DFT results

formula, space group, system, functional, remark, result
TaCo2B4, #71, -, SCAN+rVV10, -, computed band gap 0.00 eV
KNaBa2Br6, R3, -, HSE06+BSE, -, binding energy E_bind of the lowest momentum-direct exciton 0.742 eV; energy of the first bright exciton 4.945 eV; real part of the complex refractive index at 589 nm with excitonic effects 1.827
In2AlGaSe4, Cm, -, hybrid DFT (HSE06), -, computed band gap 1.28 eV
KBaV2O6, #225, -, hybrid DFT (HSE06), -, average DOS within approximately ±0.2 eV of the Fermi level 0.180 states/eV per atom; Hill shear modulus 132.7 GPa; Hill-averaged Young's modulus 327.1 GPa; elastic constant C11 352.5 GPa; elastic constant C12 129.2 GPa; elastic constant C44 149.0 GPa
MgCdPt2In2, #115, (001) plane strained biaxially by -1%, DFT (PBEsol), doubtful, strain energy 1.549 meV/atom
WGa, #63, -, MACE-MPA-0 (machine-learned potential), -, softest optical mode frequency at q = 0 (negative if unstable) -55.28 cm⁻¹
K3Ag3BiP, #160, -, PBEsol+SOC, doubtful: it includes the strain energy of another functional's geometry, formation enthalpy -0.25 eV atom⁻¹
Ga3AlP2Sb2, #156, -, DFT (PBEsol), -, θ_D from the mean sound velocity 314.6 K
Pd2CoAu, P4/mmm, -, PET-OMat-S (machine-learned potential), -, formation enthalpy -0.02 eV atom⁻¹
chalcopyrite zinc silicon phosphide, #122, -2% [110] uniaxial strain, HSE12s, -, atomic volume 18.9 A^3/atom
Zr2LiS4, #10, -, DFT (r2SCAN), -, atomic volume 20.7 A^3/atom
LiHfNO, #187, -, PET-MAD-S 1.6 (machine-learned potential), -, atomic volume 11.8 A^3/atom
Ca4H5F3, #215, -, DFT (r2SCAN), -, polycrystalline longitudinal sound velocity 6.967 km/s; transverse wave speed c_T in a polycrystalline solid 4.072 km/s; θ_D from the mean sound velocity 566.6 K
Ba2AuCuP2, #187, -, DFT (PBEsol), -, bulk resistivity at room temperature 52.2 μΩ-cm
Sc4YAlN6, #38, -, PET-OMat-S (machine-learned potential), -, softest optical mode frequency at q = 0 (negative if unstable) -181.4 cm⁻¹
TiCoAl, #107, -1% [001] uniaxial strain, hybrid DFT (HSE06), -, average DOS within approximately ±0.2 eV of the Fermi level 0.561 states/eV per atom; avg. Fermi velocity v_F 3.067 10⁵ m/s; strain energy 0.687 meV/atom; axial stress under uniaxial loading (tensile positive) -1.581 GPa